PBE, with faces that a learned potential relaxed and DFT didn't gives EuIr2B2 (I4/mmm) (face: (0 0 1)) a formation energy of a 5 nm particle, from slabs that a learned potential relaxed and DFT didn't of -0.369 eV per atom.